DFT results

* α-alumina, F–F complex (FO–FO), charge -1, spin 1/2, about C1 symmetry, nucleus: Al with 1 F at 1.89 Å and 2 O at 1.89 to 1.93 Å, with the most spin: DD-PBE0 on HSE06 geometries (remark: this charge is never the stable one) quadrupole coupling eQVzz/h of ²⁷Al 13.7 MHz, net spin on the atom (in its Voronoi cell) 0.241 electrons